| Crystal | Symmetry | Case | Functional | Remark | Result |
|---|---|---|---|---|---|
| Nb on Hf's site beside a vacancy of S in free-standing monolayer 1T-HfS2 | - | - | dielectric-dependent range-separated hybrid r2SCAN | a further charge may be stable | upper limit of the stable charge-state range 2 e; q_min (stable charge states) -1 e |
| 3C-silicon carbide | - | aluminum on the silicon site | DD-RSH-CAM | this method missed its lab check | max. stable charge state q 0.00 e; q_min (lowest stable charge state) -1 e |
| monoclinic HfO2 | P21/c | vanadium (V, which isn't a vacancy) on Hf's site | DD-RSH-CAM | this method missed its lab check | max. stable charge state q 1 e; q_min (lowest stable charge state) -2 e |
| rhombohedral aluminum fluoride | - | silicon on the fluorine site | DD-RSH-CAM | a further charge may be stable | max. stable charge state q 3 e; q_min (lowest stable charge state) -3 e |
| h-boron nitride | P63/mmc | scandium on the boron site | DD-RSH-CAM | - | max. stable charge state q 1 e; q_min (lowest stable charge state) -1 e |
| α-germanium telluride | R3m | lanthanum on the germanium site | HSE06 | a further charge may be stable; this method missed its lab check | max. stable charge state q 1 e; q_min (lowest stable charge state) 0.00 e |
| rutile titanium dioxide | P42/mnm | silicon on the titanium site | DD-RSH-CAM | - | max. stable charge state q 2 e; q_min (lowest stable charge state) 0.00 e |
| wurtzite gallium nitride | P63mc | titanium on the gallium site | HSE06 | a further charge may be stable; this method missed its lab check | max. stable charge state q 1 e; q_min (lowest stable charge state) 0.00 e |
| t-zirconia | - | arsenic on the zirconium site | HSE06 | this method missed its lab check | max. stable charge state q 1 e; q_min (lowest stable charge state) -1 e |
| CuAu-ordered Ga0.5Al0.5As | P-4m2 | barium on the gallium site, ordered alloy | HSE06 | a further charge may be stable; not checked against measurements | max. stable charge state q 0.00 e; q_min (lowest stable charge state) -1 e |
| alpha-germanium | - | hydrogen in an interstitial position | HSE06 | this method missed its lab check | max. stable charge state q 1 e; q_min (lowest stable charge state) -1 e |
| alpha-Al2O3 | R-3c | interstitial Pd | r2SCAN with HSE06 band edges | a further charge may be stable; a lower state may be missing; the guest may have taken a host atom's site | max. stable charge state q 4 e |
| wurtzite zinc oxide | - | hydrogen on the oxygen site | HSE06 | this method missed its lab check | max. stable charge state q 1 e; q_min (lowest stable charge state) 0.00 e |
| α-arsenic telluride | C2/m | silicon on the tellurium site, at the 4i position with 3 As nearest neighbours at 2.82 Å on average | HSE06 | a further charge may be stable; a lower state may be missing; this method missed its lab check | max. stable charge state q 0.00 e; q_min (lowest stable charge state) -2 e |
| molybdenite (molybdenum disulfide) | P63/mmc | gold in an interstitial position | HSE06 | a lower state may be missing; a further charge may be stable; this method missed its lab check | max. stable charge state q 1 e; q_min (lowest stable charge state) -1 e |
| zinc-blende Ge0.5Si0.5 | - | rhodium on the silicon site | r2SCAN with HSE06 band edges | - | max. stable charge state q 1 e; q_min (lowest stable charge state) -1 e |